DFT results

compound; system; method; remark; Bader effective charge of palladium in the ground state [e]; Bader charge of Pd with the core hole (hole charge included) [e]; range of initial-state Pd 3d5/2 core-level shifts among like atoms (max − min) [eV]
bare Pd(111); "surface Pd atom (bonded to 9 Pd, and to Ru of the adsorbate; 0.1 Å above the adsorbate-free surface's top heavy atom; one of 2 alike) beside intact adsorbed Ru(EtCp)2, coverage 0.95 per nm²"; r²SCAN on r²SCAN+rVV10 geometries; partly dissociated, with a bond stretched by over 18%; -0.10; 0.10; 0.33